{"compound": "aqueous cleavage of the Si-C bond of Si(OH)3-C≡CH (a cluster model of a low-k film, as made or after a plasma) by water", "system": "model with 3 extra explicit waters, reacting associatively in pure water", "method": "r2SCAN-D4/SMD//B3LYP-D4", "remark": "this method missed its lab check", "ΔG_RC relative to isolated reactants (T = 25 °C) [kJ mol⁻¹]": 5.9, "ΔG‡(TS1) relative to separated reactants (Si–O formation + 2 H transfers, 25 °C) [kJ mol⁻¹]": 68.9, "ΔG(separated reactants → intermediate adduct) at 25 °C [kJ mol⁻¹]": 66.3, "ΔG(25 °C) for separated reactants → TS2 (2 H transfers accompanying Si–C cleavage) [kJ mol⁻¹]": 98.5, "ΔG of the product complex vs. separated reactants (25 °C) [kJ mol⁻¹]": -50.4}
{"compound": "In2O3 in the amorphous phase", "system": "O atom (bonded to 3 In at 2.07 to 2.12 Å), pristine, quenched model 1", "method": "r2SCAN with semicore states", "remark": "such values missed their lab check; a learned potential made the glass", "¹⁷O QCC (C_Q) [MHz]": 5.55}
{"compound": "bare, unpassivated (110) RuAl", "system": "O atom (bonded to H and C, and to Ru of the surface) of intact adsorbed CF3COOH, adsorbate coverage of 1.00 per nm²", "method": "r2SCAN ΔSCF on r2SCAN+rVV10 geometries", "remark": "not checked against measurements", "O 1s core-electron binding energy shift (ΔCEBE) from the O with bonded neighbours H and C in CF3COOH vapour, once the pre-adsorption work function is added to the surface value [eV]": -3.22, "initial-state part of the O 1s shift (relative to O bonded to H and C in gaseous CF3COOH, after adding the adsorbate-free surface's work function) [eV]": -0.03, "final-state (screening) part of the O 1s shift (relative to O bonded to H and C in gaseous CF3COOH, after adding the adsorbate-free surface's work function) [eV]": -3.19}
{"compound": "bare molybdenum(110)", "system": "reaction Mo(CO)6 → Mo(CO)5* + CO*, lateral cell area 1.12 nm², under 10 Pa of gas", "method": "transition-state theory on r2SCAN+rVV10", "remark": "this method missed its lab check on sticking probabilities; a higher saddle may lie on the way; the adsorbed molecule has a nearly broken bond", "log10(net TOF / s⁻¹) at 150 °C, without competing reactions": 4.2, "log10(net TOF / s⁻¹) at 250 °C, without competing reactions": 4.1, "log10(net TOF / s⁻¹) at 350 °C, without competing reactions": 4.1, "log10(net TOF / s⁻¹) at 450 °C, without competing reactions": 4.0}